First-principles data

Q: What does HSE06 (partly with r2SCAN force constants) + T-matrix and Boltzmann transport give for Ga-site Sn in rhombohedral ZnInGaO4 (space group R3m) (ordered model, q = +1, n_def = 1×10²⁰ cm⁻³, T = 300 K, BTE-RTA without phonon-carrier scattering) (remark: the same calculation in r2SCAN missed its lab check on dopants that give free carriers; the defect's scattering is probably a little low; the real, disordered material conducts heat much less well)?
A: The phonon frequency (below which 50% of the heat is carried) is 1.7 THz and the phonon mean free path (below which 50% of the heat is carried) is 180 nm.

Q: What does r2SCAN + T-matrix and Boltzmann transport give for a Ca substitutional in cubic C (space group Fd-3m) (charge state -2, free-carrier scattering neglected, defect concentration 1 × 10²⁰ cm⁻³, T = 300 K, RTA) (remark: this method missed its lab check on dopants that give free carriers)?
A: The phonon frequency (below which 50% of the heat is carried) is 10 THz and the phonon mean free path (below which 50% of the heat is carried) is 190 nm.

Task: estimate the HSE06 (partly with r2SCAN force constants) + T-matrix and Boltzmann transport result for a H interstitial in cubic AlAs (charge state +1, free-carrier scattering neglected, defect concentration 1 × 10²⁰ cm⁻³, T = 300 K, RTA) (remark: the same calculation in r2SCAN missed its lab check on dopants that give free carriers; the defect's scattering is probably a little low; rough, as an atom is too loosely held to be harmonic).
Answer: phonon frequency (below which 50% of the heat is carried) 2.7 THz and phonon mean free path (below which 50% of the heat is carried) 94 nm

Q: What does PBEsol (partly with r2SCAN force constants) + T-matrix and Boltzmann transport give for a Cu interstitial in zinc-blende SiC (charge state +1, free-carrier scattering neglected, defect concentration 1 × 10²⁰ cm⁻³, T = 300 K, RTA) (remark: the same calculation in r2SCAN missed its lab check on dopants that give free carriers; the defect's scattering is probably a little low; may not be converged in the phonon mesh)?
A: The phonon frequency (below which 50% of the heat is carried) is 2.7 THz and the phonon mean free path (below which 50% of the heat is carried) is 810 nm.

Task: estimate the HSE06 (partly with r2SCAN force constants) + T-matrix and Boltzmann transport result for P on Ga's site in alpha-Ga2O3 (space group R-3c) (charge +2, no free-carrier scattering, 1e20 defects/cm³, 300 K, relaxation-time approximation) (remark: the same calculation in r2SCAN missed its lab check on dopants that give free carriers; the defect's scattering is probably a little low).
Answer: phonon frequency (below which 50% of the heat is carried) 2.5 THz and phonon mean free path (below which 50% of the heat is carried) 60 nm

Q: What does PBEsol (partly with r2SCAN force constants) + T-matrix and Boltzmann transport give for Al-site Bi in w-AlN (neutral defects, 1 × 10²⁰ cm⁻³, 300 K, RTA) (remark: the same calculation in r2SCAN missed its lab check)?
A: The phonon frequency (below which 50% of the heat is carried) is 6.9 THz and the phonon mean free path (below which 50% of the heat is carried) is 44 nm.

Task: estimate the HSE06 (partly with r2SCAN force constants) + T-matrix and Boltzmann transport result for Mg-site P in rock-salt MgO (charge state +1, free-carrier scattering neglected, defect concentration 1 × 10²⁰ cm⁻³, T = 300 K, RTA) (remark: the same calculation in r2SCAN missed its lab check on dopants that give free carriers; the defect's scattering is probably a little low).
Answer: phonon frequency (below which 50% of the heat is carried) 5.0 THz and phonon mean free path (below which 50% of the heat is carried) 33 nm

Q: What does r2SCAN + T-matrix and Boltzmann transport give for Co on Al's site in zinc-blende AlP (space group F-43m) (charge -1, 3 unpaired electrons, no free-carrier scattering, 1e20 defects/cm³, 300 K, relaxation-time approximation) (remark: this method missed its lab check on dopants that give free carriers; the defect's scattering is probably a little low; leaves out scattering by the defect's spin or reorientation)?
A: The phonon frequency (below which 50% of the heat is carried) is 2.5 THz and the phonon mean free path (below which 50% of the heat is carried) is 230 nm.

Task: estimate the PBEsol (partly with r2SCAN force constants) + T-matrix and Boltzmann transport result for B-site Fe in zinc-blende BN (neutral charge state, spin moment 5 μ_B, defect density 1×10²⁰ cm⁻³, within the RTA at 300 K) (remark: the same calculation in r2SCAN missed its lab check; leaves out scattering by the defect's spin or reorientation).
Answer: phonon frequency (below which 50% of the heat is carried) 10 THz and phonon mean free path (below which 50% of the heat is carried) 94 nm

Q: What does r2SCAN + T-matrix and Boltzmann transport give for Hf-site B in monoclinic HfO2 (space group P21/c) (defect charge -1, off-center B resembling an interstitial next to a vacancy, scattering by free carriers excluded, 1e20 defects per cm³, at 300 K within the RTA) (remark: this method missed its lab check on dopants that give free carriers; the defect's scattering is probably a little low; the host's anharmonic force constants fit less well than usual)?
A: The phonon frequency (below which 50% of the heat is carried) is 2.1 THz and the phonon mean free path (below which 50% of the heat is carried) is 32 nm.

Task: estimate the r2SCAN + T-matrix and Boltzmann transport result for Ga-site Bi in wurtzite GaN (space group P63mc) (neutral defects, 1 × 10²⁰ cm⁻³, 300 K, RTA) (remark: this method missed its lab check).
Answer: phonon frequency (below which 50% of the heat is carried) 4.1 THz and phonon mean free path (below which 50% of the heat is carried) 110 nm

Q: What does r2SCAN + T-matrix and Boltzmann transport give for Ti on Ga's site in zinc-blende GaAs (space group F-43m) (charge +1, no free-carrier scattering, 1e20 defects/cm³, 300 K, relaxation-time approximation) (remark: this method missed its lab check on dopants that give free carriers; the defect's scattering is probably a little low)?
A: The phonon frequency (below which 50% of the heat is carried) is 1.6 THz and the phonon mean free path (below which 50% of the heat is carried) is 140 nm.

Q: What does r2SCAN + T-matrix and Boltzmann transport give for B-site Mo in cubic BAs (space group F-43m) (defect density 1e20 cm-3, +1 charge state, 2 unpaired spins, 300 K, BTE-RTA, electron-phonon scattering not included) (remark: this method missed its lab check on dopants that give free carriers; leaves out scattering by the defect's spin or reorientation)?
A: The phonon frequency (below which 50% of the heat is carried) is 3.5 THz and the phonon mean free path (below which 50% of the heat is carried) is 140 nm.

Q: What does HSE06 (partly with r2SCAN force constants) + T-matrix and Boltzmann transport give for a S substitutional in diamond cubic Si (charge state +2, free-carrier scattering neglected, defect concentration 1 × 10²⁰ cm⁻³, T = 300 K, RTA) (remark: the same calculation in r2SCAN missed its lab check on dopants that give free carriers; from a small supercell, whose images affect the defect strongly)?
A: The phonon frequency (below which 50% of the heat is carried) is 2.1 THz and the phonon mean free path (below which 50% of the heat is carried) is 1100 nm.

Task: estimate the r2SCAN + T-matrix and Boltzmann transport result for Ge-site Al in zinc-blende Ge0.5Si0.5 (ordered model, q = -1, n_def = 1×10²⁰ cm⁻³, T = 300 K, BTE-RTA without phonon-carrier scattering) (remark: this method missed its lab check on dopants that give free carriers; the real, disordered material conducts heat much less well).
Answer: phonon frequency (below which 50% of the heat is carried) 1.9 THz and phonon mean free path (below which 50% of the heat is carried) 820 nm

Q: What does HSE06 (partly with r2SCAN force constants) + T-matrix and Boltzmann transport give for Zn-site Sn in wurtzite ZnO (charge state +2, free-carrier scattering neglected, defect concentration 1 × 10²⁰ cm⁻³, T = 300 K, RTA) (remark: the same calculation in r2SCAN missed its lab check on dopants that give free carriers; the defect's scattering is probably a little low; the change in the bonds probably reaches beyond the atoms calculated)?
A: The phonon frequency (below which 50% of the heat is carried) is 1.8 THz and the phonon mean free path (below which 50% of the heat is carried) is 170 nm.

Q: What does HSE06 (partly with r2SCAN force constants) + T-matrix and Boltzmann transport give for O-site P in bixbyite In2O3 (defect charge +5, off-center P resembling an interstitial next to a vacancy, scattering by free carriers excluded, 1e20 defects per cm³, at 300 K within the RTA) (remark: the same calculation in r2SCAN missed its lab check on dopants that give free carriers; the defect's scattering is probably a little low; may not be converged in the phonon mesh; rough, as an atom is too loosely held to be harmonic)?
A: The phonon frequency (below which 50% of the heat is carried) is 1.5 THz and the phonon mean free path (below which 50% of the heat is carried) is 34 nm.

Task: estimate the PBEsol (partly with r2SCAN force constants) + T-matrix and Boltzmann transport result for Hf on Be's site in wurtzite BeO (space group P63mc) (charge +2, no free-carrier scattering, 1e20 defects/cm³, 300 K, relaxation-time approximation) (remark: the same calculation in r2SCAN missed its lab check on dopants that give free carriers; the defect's scattering is probably a little low; rough, as a distortion around the defect is nearly unstable).
Answer: phonon frequency (below which 50% of the heat is carried) 11 THz and phonon mean free path (below which 50% of the heat is carried) 35 nm

Task: estimate the r2SCAN + T-matrix and Boltzmann transport result for Al-site Ga in corundum (Al2O3) (RTA at 300 K, 1×10²⁰ cm⁻³ defects in the -2 charge state, Ga displaced from the lattice site on relaxation, without phonon–carrier scattering) (remark: this method missed its lab check on dopants that give free carriers; the defect's scattering is probably a little low; may not be converged in the phonon mesh).
Answer: phonon frequency (below which 50% of the heat is carried) 4.0 THz and phonon mean free path (below which 50% of the heat is carried) 41 nm

Task: estimate the HSE06 (partly with r2SCAN force constants) + T-matrix and Boltzmann transport result for In-site Er in cubic InP (space group F-43m) (neutral defects, 1 × 10²⁰ cm⁻³, 300 K, RTA) (remark: the same calculation in r2SCAN missed its lab check).
Answer: phonon frequency (below which 50% of the heat is carried) 1.3 THz and phonon mean free path (below which 50% of the heat is carried) 250 nm

Q: What does r2SCAN + T-matrix and Boltzmann transport give for As-site B in cubic InAs (space group F-43m) (charge state -2, free-carrier scattering neglected, defect concentration 1 × 10²⁰ cm⁻³, T = 300 K, RTA) (remark: this method missed its lab check on dopants that give free carriers; the defect's scattering is probably a little low; the host's gap nearly or wholly closes in this functional)?
A: The phonon frequency (below which 50% of the heat is carried) is 0.98 THz and the phonon mean free path (below which 50% of the heat is carried) is 390 nm.

Task: estimate the HSE06 (partly with r2SCAN force constants) + T-matrix and Boltzmann transport result for Si-site Na in beta-Si3N4 (charge state -3, free-carrier scattering neglected, defect concentration 1 × 10²⁰ cm⁻³, T = 300 K, RTA) (remark: the same calculation in r2SCAN missed its lab check on dopants that give free carriers; the defect's scattering is probably a little low; this method makes the pure crystal's conductivity far too high).
Answer: phonon frequency (below which 50% of the heat is carried) 2.6 THz and phonon mean free path (below which 50% of the heat is carried) 430 nm

Task: estimate the HSE06 (partly with r2SCAN force constants) + T-matrix and Boltzmann transport result for a C substitutional in diamond-cubic Ge (space group Fd-3m) (neutral defects, 1 × 10²⁰ cm⁻³, 300 K, RTA) (remark: the same calculation in r2SCAN missed its lab check).
Answer: phonon frequency (below which 50% of the heat is carried) 1.2 THz and phonon mean free path (below which 50% of the heat is carried) 760 nm